crystal	space group	case	functional	remark	result
MgZn3SSe3	P3m1, No. 156	neutral missing Zn atom (next to 4 Se), 32-site supercell	r²SCAN	-	average outward breathing displacement of the defect's nearest neighbours -0.065 Å; maximum host-atom displacement Δr_max 0.201 Å
Ba2AuN	R-3m	Ge substituting for N, 1 in 13	B1WC	doubtful: this method may have relaxed the cell to another structure than the given one	calculated maximum gap around the Fermi energy 0.718 eV; calculated HOMO-LUMO energy gap ΔE_HL 0.718 eV